Computed values

crystal, case, method, remark, initial-state Zn 1s binding-energy shift (relative to its element's mean in the defect-free film) [eV], initial-state Zn 1s binding-energy shift (relative to the same atom without the defect) [eV]
glassy InGaZnO4, "Zn atom (bonded to 5 O; 2.76 Å from the defect) at interstitial H (charge -1; as a hydroxyl; nearest metals Ga at 2.4 Å, Ga at 2.5 Å, Zn at 2.8 Å, Ga at 2.9 Å and Ga at 3.1 Å)", r2SCAN, "not checked against measurements; a learned potential made the glass; metals trap two of the electrons, and in HSE06 such forms are almost never as stable as charge +1; without the cell's charged background, about 0.2 eV higher per unit of positive charge; with the core hole its sign may differ", 0.01, -0.01